With r²SCAN, we obtain for CsHg2TlTe2Se2 (#5) a median optical transition energy of 3.949 eV and a ΔH_mix relative to CsHg2TlTe4 (I222) and CsHg2TlSe4 (I222) of 7.650 meV atom⁻¹.
With GGA-PBEsol, we obtain for the point defect S_Te in Na3TeF (#221) (1 in 8) a median optical transition energy of 5.267 eV.
Calculations on CuAgB2C8N8 (#216) with HSE yield a median optical transition energy of 9.679 eV.
With GW (G0W0@HSE06), we obtain for Cd4S3Te (#8) a median optical transition energy of 6.268 eV.
Calculations on Mg2Sn3GeO6 (#8) with HSE yield a median optical transition energy of 6.050 eV.
With EV93, we obtain for SnBiSe3 (#148) a median optical transition energy of 3.431 eV.
With r²SCANh, we obtain for SnGeO3 (#148) a median optical transition energy of 8.205 eV.
With HLE16, we obtain for Cu2GaAlS4 (Fmm2) a median optical transition energy of 7.080 eV.
Calculations on Si2N2O (Cmc21) with GGA-PBEsol yield a median optical transition energy of 10.47 eV.
Calculations on chalcopyrite CuGaS2 (I-42d) with M06-HF yield a median optical transition energy of 13.39 eV.
With TASK, we obtain for benitoite-type BaSi4O9 a median optical transition energy of 16.04 eV.
Calculations on Bi4Y3InO12 (#1) with GGA-PBEsol yield a median optical transition energy of 6.084 eV and a ΔH_mix relative to BiInO3 (Pna21) and BiYO3 (Pna21) of 2.807 meV atom⁻¹.
Calculations on Be8Se5O3 (Cm) with DD-RSH-CAM yield a median optical transition energy of 8.560 eV.
Calculations on Ge2Mg2S3Te (Cm) with r²SCAN yield a median optical transition energy of 3.815 eV.
With revTPSS, we obtain for Ca2MgV2O8 (R-3m) a median optical transition energy of 7.240 eV.
With r²SCAN0, we obtain for CaHF (F-43m) a median optical transition energy of 11.65 eV.
Calculations on B2CSe (#122) with HSE yield a median optical transition energy of 7.912 eV.
Calculations on MgTeO4 (#216) with HSE yield a median optical transition energy of 10.92 eV.
With r²SCAN, we obtain for Na2LiBiO4 (#69) a median optical transition energy of 6.045 eV.
With GGA-PBEsol, we obtain for the point defect In_Ga in CuGa2AsS2 (#119) (1 in 10) a median optical transition energy of 3.706 eV.
Calculations on Mg2Si (Fm-3m) with r²SCAN yield a median optical transition energy of 3.207 eV.
Calculations on Cu2ZnGa2Se5 (Cm) with r²SCAN yield a median optical transition energy of 4.572 eV.
With r²SCAN, we obtain for B1 lead selenide a median optical transition energy of 2.895 eV.
With GGA-PBEsol, we obtain for Mg8N4H3F (R-3m) a median optical transition energy of 5.625 eV.
With TASK, we obtain for SnGe2C4Si (#82) a median optical transition energy of 7.375 eV.
Calculations on Cu4In4Se5S3 (#44) with HSE yield a median optical transition energy of 5.138 eV.
With r²SCAN, we obtain for beta-zirconium molybdate a median optical transition energy of 6.924 eV.
With PBE0, we obtain for Cd8S6TeSe (#6) a median optical transition energy of 6.994 eV.
With r²SCANh, we obtain for ZnHfN2 (#43) a median optical transition energy of 7.276 eV.
With HSE, we obtain for Cu2InAlS4 (#42) a median optical transition energy of 7.056 eV.
With SCAN0, we obtain for Mg4TeS3O16 (#215) a median optical transition energy of 15.45 eV.
Calculations on LiRhSe2 (#164) with SCAN yield a median optical transition energy of 2.622 eV.